First-principles data

Formula & Space group & Case & Method & Electron work function [eV] \\
\hline
cubic Au2HfZn & Fm-3m, cubic & (110)-oriented surface, thickness t = 4.6 Å & r²SCAN+SOC & 4.45 \\
PdSnSe2 & R-3m & (11-20) surface, 5.9 Å film & r²SCAN+SOC & 4.72 \\
FePd2O6 & - & Co substituting for Pd in a sheet, 1 in 8 & PBEsol & 6.86 \\
tetragonal Al4Ge2La2Rh & I4/mmm, tetragonal & (100)-oriented surface, thickness t = 6.4 Å & r2SCAN & 3.70 \\